Calculated properties

| Formula | Space group | System | experiment | Theory | Remark | Result |
|---|---|---|---|---|---|---|
| trigonal SbI3 | - | - | - | r2SCAN+rVV10 | - | mh* (harmonic average over directions) 1.338 mₑ |
| white tin (Sn) | - | (100) surface, film thickness 8.7 Å | work function = 4.4 eV ((100) face) | optB86b-vdW | - | electron work function 4.32 eV |
| MoRu | Pm-3m, no. 221 | - | - | DFT (PBEsol) | - | electronic DOS in a window of about ±0.2 eV centered on the Fermi energy 2.016 states/eV per atom; average band velocity magnitude at EF 3.261 10⁵ m/s; spin polarisation near the Fermi level 15.64 %; largest on-site spin moment 0.314 μB |
| AuCu3Sn4 | P-3m1, no. 164 | - | - | DFT (PBE) | - | electronic DOS in a window of about ±0.4 eV centered on the Fermi energy 0.306 states/eV per atom |
| Bi2SbGaTe6 | Cm | sheet, 2 layers | - | rev-vdW-DF2 | - | mean distance to the closest neighbouring atom 2.914 Å; z_max − z_min of the atomic positions 18.11 Å; mean interlayer spacing ⟨d⟩ 10.30 Å |
| PtSi4 | P4/nbm, no. 125 | - | - | DFT (PBEsol) | - | electronic DOS in a window of about ±0.4 eV centered on the Fermi energy 0.331 states/eV per atom |
| Cs2ReCl6 | Fm-3m, no. 225 | W_Re, 1 of 4 replaced | - | DFT (PBEsol) | - | net spin magnetisation per cell 11 μB; largest on-site spin moment 2.121 μB |
| CaAg4Bi2 | R-3m, no. 166 | (10-10) surface, film thickness 7.0 Å | - | DFT (PBE) | - | surface energy σ 0.57 J/m2 |
| Cs2NaScF6 | Fm-3m | (110) surface, 6.1 Å film | - | rSCAN | doubtful: it includes the strain energy of another functional's geometry | surface energy σ 0.42 J/m2 |
| Zn2AsBr | R3m, no. 160 | - | - | PBE+D3 | doubtful: it includes the strain energy of another functional's geometry | ΔHf -0.37 eV per atom |
| Li3As | P6/mmm | (11-20) surface, 4.5 Å film | - | PBE+D3(BJ) | - | EA 1.99 eV |
| GeSi2C2Sn | P3m1, no. 156 | (11-20) surface, film thickness 3.5 Å | - | SevenNet-0 (machine-learned potential) | - | surface energy σ 0.81 J/m2 |